[DFT (PBEsol)] coincidence interface of Ir(111) with N-terminated WC-type TaN(0001), matched at 16:13 surface cells, rotated by 13.9°, TaN strained by 2.7% and 2.7% (remark: not checked against measurements; an idealized interface): energy per unit area to cleave the Ir just behind its interfacial layer = 5.14 J/m^2
[DFT (PBEsol)] coincidence interface of Ir(111) with bcc Ta(110), matched at 6:5 surface cells, rotated by 19.5°, Ta strained by 0.8% and -1.3% (remark: not checked against measurements; an idealized interface): energy per unit area to cleave the Ir just behind its interfacial layer = 4.05 J/m^2
[DFT (r2SCAN)] coincidence interface of Ir(111) with Al-terminated α-Al2O3(0001), matched at 3:1 surface cells, rotated by 30°, Al2O3 strained by -1.1% and -1.1% (remark: not checked against measurements; an idealized interface): energy per unit area to cleave the Ir just behind its interfacial layer = 5.02 J/m^2
[DFT (r2SCAN)] coincidence interface of Ir(111) with O-terminated α-quartz SiO2(0001), matched at 13:4 surface cells, rotated by 13.9°, SiO2 strained by -0.4% and -0.4% (remark: not checked against measurements; an idealized interface; the partner has distorted; the bare oxygen-rich face may have a lower form): energy per unit area to cleave the Ir just behind its interfacial layer = 5.17 J/m^2